Simulation summary

| Formula | Space group | Case | Method | E$_{ads}$ of CO (HSE06+D4) [eV] |
|---|---|---|---|---|
| silver tin telluride AgSn$_{2}$Te$_{3}$ | Immm, #71 | (103) face | the study of adsorption in HSE06+D4 (starting from r2SCAN+rVV10's structures) | -0.17 |